Within LDA, a neutral Sc-site vacancy (VSc) in YSc4 [C2/m, no. 12] (30-atom simulation cell, Y-rich chemical potentials) (remark: doubtful: it includes the strain energy of another functional's geometry) is found to have a formation energy of 2.03 eV.